Y3Ga3Zn2N2 in R-3m, no. 166; PET-OMat-S (machine-learned potential); formation energy -0.4 eV/atom